First-principles data

Within PBE with harmonic solubility and trapping, H in Pd with 1000 ppm vacancies at 100 °C is found to have a log10 of the apparent Sieverts constant in mol m⁻³ Pa^(−1/2) of 2.36.